Calculated properties

Q: What does HSE06 give for a vanadium-on-Ga substitution in beta-gallium oxide in C2/m (charge +1, spin 1/2, on the Ga site with 6 O at a mean 2.00 Å, about Cs symmetry, nucleus: V with 6 O at 1.87 to 2.07 Å, part of the defect and with the most spin) (remark: transition-metal guests' couplings missed their lab check; the orbital term is left out, and may be large)?
A: The A_iso(⁵¹V) is -111 MHz and the ⁵¹V anisotropic hyperfine coupling constant b (A∥ = A_iso + 2b) is -109 MHz.

Q: What does r2SCAN on HSE06 geometries give for Ge on Si's site next to vanadium (V, which isn't a vacancy) on Si's site in 4H-SiC in P63mc (4H polytype, charge 0, spin 1/2, on the hexagonal site of Si and the quasi-cubic site of Si, about Cs symmetry, nucleus: V with 4 C at 1.95 to 1.98 Å, part of the defect and with the most spin) (remark: transition-metal guests' couplings missed their lab check; the orbital term is left out, and may be large)?
A: The A_iso(⁵¹V) is -14.1 MHz and the ⁵¹V anisotropic hyperfine coupling constant b (A∥ = A_iso + 2b) is -82.0 MHz.